First-principles data

CoAg [P3̄m1, No. 164], nickel on the cobalt site (3-fold site), 25% Ni
functional: AM05
near-Fermi-level density of states (DOS, window half-width ≈ 0.4 eV): 1.068 states/eV per atom
spin polarization ratio near the Fermi energy: -70.33 %
total spin moment per cell: 5.835 μ_B
largest single-site spin moment (m_max): 1.783 μ_B